DFT results

* Cu7Au6 [R-3m, no. 166], Au-site Li (Li_Au) (16-fold site), substituted fraction x = 1/24: DFT (PBEsol) density of states within about 0.4 eV of the Fermi level 0.309 states/eV per atom
* Sr2Pt4Ga3Si [C222]: DFT (PBEsol) density of states within about 0.4 eV of the Fermi level 0.447 states/eV per atom
* Pd6Ca2Sb3 [P31m, no. 157], Sb-site Bi (Bi_Sb), substituted fraction x = 1/9: rev-vdW-DF2 density of states within about 0.4 eV of the Fermi level 0.409 states/eV per atom
* RhMoTaTi [F-43m, no. 216]: hybrid DFT (HSE06) density of states within about 0.4 eV of the Fermi level 0.346 states/eV per atom
* CdHgTe2 [P3m1], (11-20) surface, 11.5 Å film: hybrid DFT (HSE06) mean distance to the nearest neighbour 2.793 Å, distance between the film's outermost nuclei 9.637 Å, shortest distance between two atoms 2.747 Å
* PdPt (11-20) [P-6m2, no. 187], slab thickness = 12.2 Å: HLE17 calculated band gap 0.00 eV
* VB3 [C2/m, no. 12]: DFT (r2SCAN) formation energy -0.55 eV/atom
* RuIr6Ga [P4/mmm], neutral B interstitial, 32-atom cell: r2SCAN+D3(BJ)+SOC density of states within about 0.4 eV of the Fermi level 0.648 states/eV per atom
* beta-osmium tetraphosphide: DFT (r2SCAN) formation energy -0.47 eV/atom
* TaMg2N3, film, in (100) orientation,, approximately 10 Å in thickness, {11-20}-oriented with respect to the parent hexagonal axes: hybrid DFT (HSE06) ionization energy 5.41 eV
* Rh5VTi6 [C2/m, no. 12], Rh-site Au (Au_Rh) (next to 4 Rh, 8 Ti and 2 V), substituted fraction x = 1/15: DFT (r2SCAN) substitution energy 1.49 eV
* tetragonal lanthanum orthovanadate, La-site Y (Y_La), substituted fraction x = 1/8: DFT (r2SCAN) lattice constant a 7.426 Å, lattice constant c 6.512 Å, mean distance from the doped site to its 8 nearest neighbours 2.413 Å, change in volume per atom -1.586 %
* Pd5Se2 (001) [C2/c, no. 15], slab thickness = 8.2 Å: DFT (r2SCAN) mean distance to the nearest neighbour 2.441 Å, distance between the film's outermost nuclei 7.151 Å, shortest distance between two atoms 2.379 Å
* diiron trioxide [R-3c, no. 167]: WC net magnetic moment 0.40 μB/atom; vs measured: Fe2O3 (γ (maghemite), cubic): saturation moment per atom 0.48 μB
* In4ScN5 (010) [Cm, no. 8], slab thickness = 5.3 Å: r2SCAN+D3(BJ)-ATM surface energy 1.74 J/m2
* WSi2C3 [Imm2], (010) surface, 9.6 Å film: DFT (r2SCAN) mean distance to the nearest neighbour 1.843 Å, distance between the film's outermost nuclei 8.151 Å, shortest distance between two atoms 1.758 Å
* Ba3AsPS8 [P3m1, no. 156]: PBE0-1/3 median energy of the optical transitions 8.967 eV
* IrCa4O6 [R-3c, no. 167], Ca-site Sb (Sb_Ca) (8-fold site), substituted fraction x = 1/16: hybrid DFT (HSE06) calculated widest gap near the Fermi level 2.264 eV, calculated gap between filled and empty levels 0.189 eV, net spin moment of the cell 3 μB, largest spin moment on one atom 0.545 μB
* CaLu2O4 [Fd-3m], neutral Ca-on-Lu antisite, 28-atom cell: HLE17 net spin moment of the cell 1 μB, largest spin moment on one atom 0.117 μB
* BiBaK, film, in (11-20) orientation,, ≈12-Å-thick layer: hybrid DFT (HSE06) electron affinity 2.31 eV
* BiAs3S6 [P2_1/m, no. 11], 2D slab, 1-layer: HSE12 calculated smallest direct gap 1.813 eV
* Fe8Si (100) [I4/mmm, no. 139], slab thickness = 10.9 Å: DFT (r2SCAN) density of states within about 0.2 eV of the Fermi level 0.766 states/eV per atom, spin polarisation near the Fermi level -54.57 %, largest spin moment on one atom 3.057 μB
* ZrTi3N4H4 [I4mm]: DFT (PBEsol) formation energy -0.84 eV/atom
* Ag3PTe4 [Pmn2_1, no. 31]: DFT (PBEsol) shear modulus (Hill average) 13.08 GPa, Young's modulus (Hill average) 35.78 GPa, Poisson's ratio (Hill average) 0.368, longitudinal speed of sound in a polycrystal 3.188 km/s, transverse speed of sound in a polycrystal 1.459 km/s, elastic Debye temperature 158.9 K